Calculated properties

compound; symmetry; system; method; density of states within about 0.4 eV of the Fermi level [states/eV per atom]
C2 Ti1 Zr1; R-3m; -; AM05; 0.172
Mo1 N2 Ta1; P6_3/mmc; neutral Vac_N, supercell size: 32 atoms; DFT (r2SCAN); 0.283